Q: What does r²SCAN give for RbAgZrS3 [P21/m]?
A: The ΔE_f is -1.39 eV/atom.

Task: estimate the r2SCAN+rVV10 result for InSnS3 [P-31m].
Answer: ΔE_f -0.49 eV/atom

Task: estimate the r2SCAN+rVV10 result for Hg3Bi4Sb2 [P-1].
Answer: ΔE_f 0.05 eV/atom

Task: estimate the r²SCAN result for ScTi16Fe15 [Fm-3m].
Answer: ΔE_f -0.16 eV/atom

Task: estimate the r²SCAN result for InZr2Te4 [P2/m].
Answer: ΔE_f -0.88 eV/atom

Q: What does r2SCAN+U give for Sc11RhW12O48 [P2/m]?
A: The ΔE_f is -2.81 eV/atom.

Q: What does r2SCAN+rVV10 give for (H3O)4PtHfF12 [P-1]?
A: The ΔE_f is -1.85 eV/atom.

Task: estimate the r²SCAN result for defect chalcopyrite ZnAl2Te4.
Answer: ΔE_f -0.58 eV/atom

Task: estimate the PBEsol result for TiSn2O4 [P42/mbc].
Answer: ΔE_f -2.09 eV/atom

Task: estimate the r²SCAN result for Sc3As2 [Pnma].
Answer: ΔE_f -1.31 eV/atom

Q: What does r2SCAN+rVV10 give for ordered Bi2Se2.5S0.5 [C2/m]?
A: The ΔE_f is -0.35 eV/atom.

Task: estimate the r²SCAN result for CeVN2 [Pmmn].
Answer: ΔE_f -1.49 eV/atom

Task: estimate the r²SCAN result for MnNi7 [P4/mmm].
Answer: ΔE_f -0.09 eV/atom

Task: estimate the r²SCAN result for Th2C2Se [C2/c].
Answer: ΔE_f -1.11 eV/atom

Q: What does r²SCAN give for marcasite LiO2 [Pnnm]?
A: The ΔE_f is -0.99 eV/atom.

Q: What does r²SCAN give for La5Ga [C2/m]?
A: The ΔE_f is -0.20 eV/atom.

Task: estimate the HSEsol result for Zn8Ge8Sb15O [C2].
Answer: ΔE_f -0.04 eV/atom

Q: What does r2SCAN+rVV10 give for CaCu3Se3 [R-3]?
A: The ΔE_f is -0.74 eV/atom.

Task: estimate the r²SCAN result for LaIr2Si2 [I4/mmm].
Answer: ΔE_f -1.12 eV/atom

Task: estimate the r²SCAN result for Zr48CoSi15 [P1].
Answer: ΔE_f -0.56 eV/atom

Q: What does r²SCAN give for Bi3InO6 [R-3]?
A: The ΔE_f is -1.37 eV/atom.

Q: What does r2SCANh give for BaSnO2 [Pbcm]?
A: The ΔE_f is -2.19 eV/atom.

Q: What does r2SCANh give for HgIn4As4Se [R3m]?
A: The ΔE_f is -0.40 eV/atom.

Q: What does PBEsol give for Cu15CdGa4 [P4/mmm]?
A: The ΔE_f is -0.08 eV/atom.